First-principles data

| Crystal | Space group | Case | Method | Remark | Result |
|---|---|---|---|---|---|
| ZrMoZn4 | F-43m | (111) in-plane biaxial strain of -0.5% | r2SCAN meta-GGA | - | lowest q = 0 optical phonon frequency ν_opt (minus sign if imaginary) 104.4 1/cm |
| Sc2HfMn | P4/mmm | - | r2SCAN meta-GGA | doubtful: it relaxed to a cell whose proportions differ from the given one's by over 8% | lowest q = 0 optical phonon frequency ν_opt (minus sign if imaginary) 69.01 1/cm |
| ordered Mg0.5Zn0.5Te | Pmn2_1 | - | r2SCAN meta-GGA | - | lowest q = 0 optical phonon frequency ν_opt (minus sign if imaginary) 40.98 1/cm; average κL at 300 K 9.454 W/mK; mean phonon thermal conductivity κph at 300 K, excluding phonon-isotope scattering 9.781 W/mK |
| InGa2Al3Sb6 | P3m1 | (11-20) in-plane biaxial strain of -2% | PET-MAD-S 1.6+D3(BJ) (machine-learned potential) | - | lowest q = 0 optical phonon frequency ν_opt (minus sign if imaginary) 26.29 1/cm |
| Sr2Se3 | I41md | at 1 GPa | PET-OMat-S (machine-learned potential) | - | lowest q = 0 optical phonon frequency ν_opt (minus sign if imaginary) 26.62 1/cm |
| TlTaF6 | R-3m | - | DFT-LDA | - | lowest q = 0 optical phonon frequency ν_opt (minus sign if imaginary) -54.41 1/cm |
| In2Ga2S3Se | R3m | biaxially strained by +2% in the (0001) plane, cell otherwise fixed | r2SCAN+D3(BJ) | - | lowest q = 0 optical phonon frequency ν_opt (minus sign if imaginary) 19.18 1/cm |
| LaNbSe4 | I4_1/a | - | DFT (PBEsol) | - | lowest q = 0 optical phonon frequency ν_opt (minus sign if imaginary) 16.00 1/cm |